With r²SCAN, we obtain for AcMgPtZn2 (Imm2, #44) a CIE L* of 82, an a* of 7, a b* of 4 and a chroma C* of 8.

Calculations on MnRh3Al2 (P-3m1) with r²SCAN yield a CIE L* of 75, an a* of -1, a b* of 3 and a chroma C* of 3.

Calculations on Mg2Ag2Au (C2/m, #12) with r²SCAN yield a CIE L* of 87, an a* of 3, a b* of -1 and a chroma C* of 3.

With r2SCAN+rVV10, we obtain for BiIn2Se4 (Imma) a CIE L* of 64, an a* of -1, a b* of -6 and a chroma C* of 6.